1. LiAs3O4Cl2 (Pc): r2SCAN+rVV10 E_f -1.38 eV/atom